First-principles data

With r2SCAN, we obtain for the 99Ru Mössbauer spectrum of Zr6RuCu5 (Cmmm) an isomer shift at Ru nuclei with respect to a metallic Ru absorber of 0.25 mm/s, a Ru quadrupole coupling constant of -0.04 mm/s, an EFG tensor eigenvalue Vzz for Ru of -0.55 ×10²¹ V/m² and a ηQ(Ru) of 0.23.